Simulation summary

formula; case; method; Wiberg index of the copper–ammine bond; smallest Wiberg bond order among the Cu–OH2 bonds; maximum Cu–OH₂ Wiberg bond index
[Cu(NH₃)₂(H₂O)₄]³⁺ in aqueous solution; octahedral, S = 1; ωB97M-V/SMD//B3LYP-D4 with no outer waters; 0.37; 0.16; 0.24